Calculations on orthorhombic Hf2Zn3Ga [Fmmm, no. 69] with r2SCAN yield a dNN(Zn–Zn) of 2.44 Å, a nearest-neighbour Zn–Ga distance of 2.47 Å, a nearest-neighbour Hf–Zn distance of 2.90 Å and a nearest-neighbour Hf–Ga distance of 2.92 Å.

With r2SCAN, we obtain for jalpaite Ag3CuS2 a nearest-neighbour Cu–S distance of 2.16 Å and a nearest-neighbour Ag–S distance of 2.57 Å.

With r2SCAN+rVV10, we obtain for C18H20Ag2N4O6S2 [P-1] a nearest-neighbour N–H distance of 1.02 Å, a nearest-neighbour C–H distance of 1.08 Å, a nearest-neighbour C–O distance of 1.24 Å, a nearest-neighbour C–N distance of 1.35 Å, a dNN(C–C) of 1.38 Å and a nearest-neighbour O–S distance of 1.45 Å.

With r2SCAN+rVV10, we obtain for TlBa2LaSe4 [P2/m] a nearest-neighbour La–Se distance of 3.02 Å, a nearest-neighbour Ba–Se distance of 3.19 Å and a nearest-neighbour Tl–Se distance of 3.22 Å.

Calculations on rhombohedral Ti3Nb3Ir2 [R32, no. 155] with r2SCAN yield a nearest-neighbour Ti–Nb distance of 2.53 Å and a nearest-neighbour Nb–Ir distance of 2.82 Å.

Calculations on monoclinic ordered In0.5Al0.5S [C2/c, no. 15] with r2SCAN+rVV10 yield a nearest-neighbour Al–S distance of 2.25 Å and a nearest-neighbour In–S distance of 2.94 Å.

With r2SCAN+U+rVV10, we obtain for monoclinic KCoVCl6 [C2, no. 5] a nearest-neighbour V–Cl distance of 2.37 Å, a nearest-neighbour Co–Cl distance of 2.43 Å and a nearest-neighbour K–Cl distance of 3.07 Å.

With r2SCAN, we obtain for monoclinic K2Sc(CO3)(PO4) [P2_1/m, no. 11] a nearest-neighbour C–O distance of 1.24 Å, a nearest-neighbour P–O distance of 1.54 Å, a nearest-neighbour Sc–O distance of 2.06 Å and a nearest-neighbour K–O distance of 2.55 Å.

With r2SCAN, we obtain for rhombohedral Tl2MgMnO6 [R3, no. 146] a nearest-neighbour Mn–O distance of 1.89 Å, a nearest-neighbour Mg–O distance of 2.05 Å and a nearest-neighbour Tl–O distance of 2.16 Å.

With r2SCAN, we obtain for FeAm4OS6 [P63mc] a nearest-neighbour Am–O distance of 2.30 Å, a nearest-neighbour Fe–S distance of 2.38 Å and a nearest-neighbour Am–S distance of 2.75 Å.

Calculations on orthorhombic NbCo [Cmcm, no. 63] with r2SCAN yield a nearest-neighbour Nb–Co distance of 2.57 Å.

Calculations on rhombohedral GdSiTe3 [R-3, no. 148] with r2SCAN+rVV10 yield a dNN(Si–Si) of 2.31 Å, a nearest-neighbour Si–Te distance of 2.52 Å and a nearest-neighbour Gd–Te distance of 3.13 Å.

With r2SCAN, we obtain for tetragonal Ta4MnSi3 [I4/mcm, no. 140] a dNN(Mn–Mn) of 2.47 Å, a dNN(Si–Si) of 2.47 Å, a nearest-neighbour Mn–Si distance of 2.50 Å and a nearest-neighbour Ta–Si distance of 2.61 Å.

Calculations on rhombohedral Co3Ga2Al2 [R-3m, no. 166] with r2SCAN yield a nearest-neighbour Co–Al distance of 2.41 Å and a nearest-neighbour Co–Ga distance of 2.42 Å.

With r2SCAN, we obtain for monoclinic Ru2GeP [P2_1/c, no. 14] a nearest-neighbour Ru–P distance of 2.37 Å and a nearest-neighbour Ru–Ge distance of 2.49 Å.

With r2SCAN, we obtain for tetragonal Zr5Fe2Pd [I4/mcm, no. 140] a nearest-neighbour Zr–Fe distance of 2.67 Å and a nearest-neighbour Zr–Pd distance of 2.79 Å.

With r2SCAN, we obtain for monoclinic Cu2Au3Ga2 [C2/m, no. 12] a nearest-neighbour Cu–Ga distance of 2.58 Å and a nearest-neighbour Au–Ga distance of 2.59 Å.

With r2SCAN+U+rVV10, we obtain for monoclinic CrNbI6 [Cm, no. 8] a nearest-neighbour Cr–I distance of 2.74 Å and a nearest-neighbour Nb–I distance of 2.76 Å.

With r2SCAN, we obtain for monoclinic Ti4W2Ge3C3 [C2/c, no. 15] a nearest-neighbour W–C distance of 2.07 Å, a nearest-neighbour Ti–C distance of 2.11 Å and a nearest-neighbour W–Ge distance of 2.69 Å.

With r2SCAN, we obtain for hexagonal Tb2Co7B3 [P6/mmm, no. 191] a nearest-neighbour Co–B distance of 2.05 Å, a dNN(Co–Co) of 2.42 Å and a nearest-neighbour Tb–Co distance of 2.87 Å.

With r2SCAN, we obtain for tetragonal Eu2H2ICl [P4mm, no. 99] a nearest-neighbour Eu–H distance of 2.38 Å, a nearest-neighbour Eu–Cl distance of 3.02 Å and a nearest-neighbour Eu–I distance of 3.36 Å.

Calculations on orthorhombic LiAgPuO4 [Imma, no. 74] with r2SCAN yield a nearest-neighbour Pu–O distance of 1.86 Å, a nearest-neighbour Li–O distance of 2.02 Å and a nearest-neighbour Ag–O distance of 2.15 Å.

Calculations on orthorhombic Li5CrBr2Cl6 [Cmmm, no. 65] with r2SCAN+U yield a nearest-neighbour Cr–Cl distance of 2.38 Å, a nearest-neighbour Li–Cl distance of 2.49 Å and a nearest-neighbour Cr–Br distance of 2.51 Å.

Calculations on K3Na3MnI8 [R-3m] with r2SCAN+U+rVV10 yield a nearest-neighbour Mn–I distance of 2.98 Å, a nearest-neighbour Na–I distance of 3.20 Å and a nearest-neighbour K–I distance of 3.44 Å.